Calculated properties

MgCuP (Pnma), applied [001]–[010] shear of +5.4%
functional: PBE
mean nearest-neighbour distance: 2.470 Å
d_min(Cu–first shell): 2.407 Å
largest Cu–ligand distance in the first coordination shell: 2.500 Å